{"compound": "ordered Mg0.25Zn0.75S", "space_group": "R3m", "system": "fixed MgZn3Se4 cell", "method": "PET-MAD-S 1.6 (machine-learned potential)", "frequency of the lowest Γ-point optical mode (negative values denote imaginary frequencies) [1/cm]": 55.82}